First-principles data

Compound, Case, Theory, Remark, Result
Sc-doped wurtzite AlN with Sc on 33.3% of cation sites, "(0001) film at -3% biaxial strain, one quasi-random Al32Sc16N48 cell, single domain", r²SCAN+rVV10, not checked against measurements, elastic constant C11 340 GPa; elastic constant C12 171 GPa; elastic constant C13 140 GPa; elastic constant C33 294 GPa; elastic constant C44 79 GPa
"vacancy-compensated Y-doped Pca2₁ HfO2, Y on 12.5% of cation sites and vacancies on 3.12% of O sites", "(111) film at 0% biaxial strain, one quasi-random Hf28Y4O62 cell, single domain, axis 1 the long one and 3 along the polarization as counted from fluorite", r²SCAN+rVV10, not checked against measurements, elastic constant C11 346 GPa; elastic constant C22 389 GPa; elastic constant C33 392 GPa; elastic constant C23 133 GPa; elastic constant C13 115 GPa; elastic constant C12 148 GPa
wurtzite-structure GaN containing 12.5 at.% magnesium and 12.5 at.% zirconium relative to total cations, "stress-free, one quasi-random Ga36Mg6Zr6N48 cell, single domain", DFT (PBEsol), not checked against measurements, elastic constant C11 284 GPa; elastic constant C12 129 GPa; elastic constant C13 107 GPa; elastic constant C33 250 GPa; elastic constant C44 76 GPa
wurtzite Al0.67Sc0.33N with Y on 2.08% of the cation sites, "stress-free, one quasi-random Al31Sc16YN48 cell, single domain", DFT (r2SCAN), not checked against measurements, elastic constant C11 304 GPa; elastic constant C12 145 GPa; elastic constant C13 131 GPa; elastic constant C33 207 GPa; elastic constant C44 101 GPa
HfO2 (Pca2₁) doped with Ti at 6.25% of the cation sublattice, "stress-free, one quasi-random Hf30Ti2O64 cell, single domain, axis 1 the long one and 3 along the polarization as counted from fluorite", hybrid DFT (HSE06), not checked against measurements, elastic constant C11 300 GPa; elastic constant C22 401 GPa; elastic constant C33 396 GPa; elastic constant C23 116 GPa; elastic constant C13 68 GPa; elastic constant C12 105 GPa
Sc-doped wurtzite GaN with Sc on 41.7% of cation sites, "(0001) film at +1% biaxial strain, one quasi-random Ga28Sc20N48 cell, single domain", DFT (PBEsol), not checked against measurements, elastic constant C11 256 GPa; elastic constant C12 133 GPa; elastic constant C13 122 GPa; elastic constant C33 165 GPa; elastic constant C44 77 GPa
wurtzite GaN with Li on 8.33% of the cation sites and P on 8.33% of the cation sites, "stress-free, one quasi-random Ga40Li4P4N48 cell, single domain", hybrid DFT (HSE06), not checked against measurements, elastic constant C11 318 GPa; elastic constant C12 115 GPa; elastic constant C13 86 GPa; elastic constant C33 311 GPa; elastic constant C44 87 GPa
wurtzite AlN with Zn on 16.7% of the cation sites and Hf on 16.7% of the cation sites, "(0001) film at -3% biaxial strain, one quasi-random Al32Zn8Hf8N48 cell, single domain", r²SCAN+rVV10, not checked against measurements, elastic constant C11 351 GPa; elastic constant C12 170 GPa; elastic constant C13 129 GPa; elastic constant C33 337 GPa; elastic constant C44 77 GPa
"vacancy-compensated La-doped Pca2₁ Hf0.5Zr0.5O2, La on 6.25% of cation sites and vacancies on 1.56% of O sites", "(111) film at -1% biaxial strain, one quasi-random Hf15Zr15La2O63 cell, single domain, axis 1 the long one and 3 along the polarization as counted from fluorite", DFT (PBEsol), not checked against measurements, elastic constant C11 365 GPa; elastic constant C22 357 GPa; elastic constant C33 358 GPa; elastic constant C23 126 GPa; elastic constant C13 122 GPa; elastic constant C12 149 GPa
"vacancy-compensated Sb-doped Pca2₁ Hf0.5Zr0.5O2, Sb on 12.5% of cation sites and vacancies on 3.12% of O sites", "stress-free, one quasi-random Hf14Zr14Sb4O62 cell, single domain, axis 1 the long one and 3 along the polarization as counted from fluorite", DFT (PBEsol), not checked against measurements, elastic constant C11 281 GPa; elastic constant C22 310 GPa; elastic constant C33 315 GPa; elastic constant C23 107 GPa; elastic constant C13 87 GPa; elastic constant C12 114 GPa
wurtzite-structure AlN containing 8.33 at.% zinc and 8.33 at.% titanium relative to total cations, "(0001) film at -1% biaxial strain, one quasi-random Al40Zn4Ti4N48 cell, single domain", DFT (PBEsol), not checked against measurements, elastic constant C11 362 GPa; elastic constant C12 153 GPa; elastic constant C13 118 GPa; elastic constant C33 332 GPa; elastic constant C44 95 GPa
"Ga,F-codoped polar orthorhombic ZrO2 (Pca2₁) with Ga on 3.12% of cation sites and F on 1.56% of anion sites", "stress-free, one quasi-random Zr31GaO63F cell, single domain, axis 1 the long one and 3 along the polarization as counted from fluorite", DFT (r2SCAN), not checked against measurements, elastic constant C11 331 GPa; elastic constant C22 378 GPa; elastic constant C33 381 GPa; elastic constant C23 125 GPa; elastic constant C13 96 GPa; elastic constant C12 124 GPa
"vacancy-compensated Yb-doped Pca2₁ Hf0.5Zr0.5O2, Yb on 18.8% of cation sites and vacancies on 4.69% of O sites", "stress-free, one quasi-random Hf13Zr13Yb6O61 cell, single domain, axis 1 the long one and 3 along the polarization as counted from fluorite", DFT (PBEsol), not checked against measurements; the polar phase is strongly distorted, elastic constant C11 342 GPa; elastic constant C22 374 GPa; elastic constant C33 374 GPa; elastic constant C23 132 GPa; elastic constant C13 117 GPa; elastic constant C12 135 GPa
B-doped wurtzite Ga0.75Sc0.25N with B on 2.08% of cation sites, "stress-free, one quasi-random Ga35Sc12BN48 cell, single domain", r²SCAN+rVV10, not checked against measurements, elastic constant C11 304 GPa; elastic constant C12 145 GPa; elastic constant C13 122 GPa; elastic constant C33 268 GPa; elastic constant C44 83 GPa
wurtzite GaN with Mg on 16.7% of the cation sites and Hf on 16.7% of the cation sites, "stress-free, one quasi-random Ga32Mg8Hf8N48 cell, single domain", DFT (PBEsol), not checked against measurements, elastic constant C11 271 GPa; elastic constant C12 126 GPa; elastic constant C13 108 GPa; elastic constant C33 239 GPa; elastic constant C44 74 GPa
polar orthorhombic (Pca21) Hf0.5Zr0.5O2 with Gd on 6.25% of the cation sites and Ta on 6.25% of the cation sites, "stress-free, one quasi-random Hf14Zr14Gd2Ta2O64 cell, single domain, axis 1 the long one and 3 along the polarization as counted from fluorite", hybrid DFT (HSE06), not checked against measurements, elastic constant C11 345 GPa; elastic constant C22 402 GPa; elastic constant C33 392 GPa; elastic constant C23 130 GPa; elastic constant C13 101 GPa; elastic constant C12 133 GPa